Crystal, Theory, Remark, Contact potential [eV]
Ag(111) (Fm-3m) on Pd16S7(110) (I-43m), r2SCAN+rVV10, the work of separation and contact potential missed their lab checks, -0.66
Fd-3m SrPd2(100) on Cmcm ZrSi2(010), r2SCAN+rVV10, the work of separation and contact potential missed their lab checks, -1.28
AuSn4(010) (Ccce) on YPt3(100) (Pm-3m), r2SCAN+rVV10, the work of separation and contact potential missed their lab checks, -0.88
TaN(100) (Fm-3m) on NiSi(111) (Pnma), r2SCAN+rVV10, the work of separation and contact potential missed their lab checks, -1.77
CuAu3(111) (Pm-3m) on Pd5B2(100) (C2/c), r2SCAN+rVV10, the work of separation missed its lab check, 0.24
Al(111) (Fm-3m) on LaNi2(111) (Fd-3m), r2SCAN+rVV10, -, 0.99